Simulation summary

crystal, symmetry, case, method, work function [eV]
Fe6Al2C, Fm-3m, (110) surface, PBEsol, 4.33
D03 Fe3Ge, -, (110) surface, r²SCAN, 4.62